First-principles data

Task: estimate the PBEsol result for the TiSn2 (010) surface (Fddd, No. 70) (7.3 Å thick film).
Answer: density of states within about 0.2 eV of the Fermi level 0.766 states/eV per atom